Simulation summary

## Si(nPr)Cl3 adsorbed on amorphous SiO2 with 4.1 F per nm², non-dissociative adsorption, θ = 0.69 nm⁻²
HSE06-D3//r2SCAN+rVV10 results
remark: not checked against measurements; one small patch, and a learned potential made the glass; the surface is metastable, as it has a lower form
binding energy to the surface (negative if bound): -0.73 eV

## elementary step HCN* → CH* + N* on the Si-terminated (210) surface of HfSi (cell with b < c < a)
rev-vdW-DF2 results
remark: not checked against measurements
ΔE_r (each adsorbed species calculated separately): -0.86 eV